At the HSE06 level, the (010) surface of Gd2SiO5 [P21/c] (ending in O over GdO, from the bulk band edges) shows an EA of 1.03 eV.
At the r2SCAN level, a (100) slab of CaGe4O9 [C2] (top layer O, then Ge (out of GeO), O (out of GeO) and O, from the bulk band edges) shows an EA of 4.46 eV.
At the HSE06 level, the (01-12) surface of Zr2Ru3Sb2 [R3m] (ending in half a plane of Ru over 2 Sb, from the bulk band edges) shows an EA of 3.45 eV.
At the r2SCAN level, the (101) surface of scheelite-type BaWO4 [I41/a] (ending in Ba over O, from the bulk band edges) shows an EA of 0.66 eV.
According to r2SCAN, a (100) slab of barium neodymium indium oxide (BaNdInO4) [P2_1/c] (top layer O, then Ba, from the bulk band edges) (remark: 4f levels left out) has an EA of 2.87 eV.
According to HSE06, a (010) slab of wolframite-type FeNbO4 (top layer 2 O, then Fe, from the bulk band edges) has an EA of 4.32 eV.
According to HSE06, the (001) surface of Y4Zr3O12 [P-1] (ending in 2 O over Zr, from the bulk band edges) has an EA of 1.84 eV.
According to r2SCAN, a (100) slab of Tutton salt Tl2Zn(SO4)2·6H2O (top layer O, then O and TlH, from the bulk band edges) has an EA of 1.91 eV.
At the HSE06 level, the (112) surface of ZnBeSe2 [P-4m2] (ending in Se over ZnBe, from the bulk band edges) shows an EA of 2.73 eV.
At the HSE06 level, a (100) slab of ZnSc2S4 thiospinel (top layer a half-occupied layer of Zn, then Sc2S4, from the bulk band edges) shows an EA of 4.94 eV.
At the r2SCAN level, a (001) slab of strontium erbium sulfide (SrEr2S4) [Pnma] (top layer S, then S and Sr, from the bulk band edges) (remark: 4f levels left out) shows an EA of 3.81 eV.
At the r2SCAN level, a (010) slab of LaAsS3 [Pna2_1] (top layer S, then 2 S, from the bulk band edges) shows an EA of 3.24 eV.
According to r2SCAN, a (211) slab of filled skutterudite ThRu4P12 (top layer Ru (out of ThRu2), then P, from the bulk band edges) has an EA of 3.82 eV.
According to r2SCAN, a (101) slab of alpha-KHF2 (top layer a half-occupied layer of K, then F, from the bulk band edges) has an EA of -0.35 eV.
At the HSE06 level, a (010) slab of barium yttrium gallium telluride (Ba2YGaTe5) [Cmc2_1] (top layer YTe, then Te, from the bulk band edges) shows an EA of 4.21 eV.
At the HSE06 level, a (100) slab of strontium aluminum antimonide (Sr3AlSb3) [Cmce] (top layer 2 Sr, then 2 Sb, from the bulk band edges) shows an EA of 2.84 eV.
According to HSE06, the (10-10) surface of YAl3Cl12 [P3112] (ending in 2 Cl over 2 Cl (out of YCl2), 2 Al, 2 Cl, 2 Cl, 2 Cl and Y2Cl6, from the bulk band edges) has an EA of 3.77 eV.
According to r2SCAN, a (011) slab of potassium gold oxide (KAuO2) [Pmmm] (top layer O, then KAu, from the bulk band edges) has an EA of 3.63 eV.
According to r2SCAN, a (11-1) slab of yttrium silver tungsten oxide (YAgW2O8) [C2/m] (top layer Ag, then a half-occupied layer of O, a half-occupied layer of O and O, from the bulk band edges) has an EA of 2.87 eV.
At the HSE06 level, a (110) slab of indium sulfide (InS) [I4/mmm] (top layer InS, then InS, from the bulk band edges) shows an EA of 4.27 eV.
At the r2SCAN level, the (001) surface of MgZr2O5 [Cmcm] (ending in O over ZrO, from the bulk band edges) shows an EA of 1.77 eV.
At the r2SCAN level, the (100) surface of ferruccite (NaBF4) [Cmcm] (ending in F over NaBF2, from the bulk band edges) shows an EA of 1.06 eV.
At the r2SCAN level, a (100) slab of Ga4As3P [P-43m] (top layer a half-occupied layer of As, then 2 Ga, from the bulk band edges) shows an EA of 3.99 eV.
According to r2SCAN, a (010) slab of wurtzite-derived Mg2PN3 (top layer N, then Mg2P, from the bulk band edges) has an EA of 0.62 eV.